## Co2IrNiSi8 (C2/m)
r²SCAN results
formation energy: -0.45 eV/atom

## CuFInN (P3m1)
PET-MAD-S 1.6 (machine-learned potential) results
formation energy: -0.61 eV/atom